Crystal  Space group  System  Theory  Remark  Maximum power factor per unit relaxation time (PF/τ) at 300 K [×10¹⁰ W/(m K² s)]  Maximum power factor per unit relaxation time (PF/τ) at 600 K [×10¹⁰ W/(m K² s)]  Maximum power factor per unit relaxation time (PF/τ) at 900 K [×10¹⁰ W/(m K² s)]
MgHgCd₂Se₄  I4̄2m  mobile holes (h⁺)  r²SCAN + SOC  The undoped crystal's own electrons and holes change the coefficient by 10 μV/K or more up to 10¹⁸ per cm³ at 900 K, and the second set's often at heavier doping and lower temperature too. Those values hang on the gap, and on giving electrons and holes the same relaxation time. r2SCAN usually makes a gap too narrow. HSE06 gives these bands a gap of 1.50 eV  7.3  27  50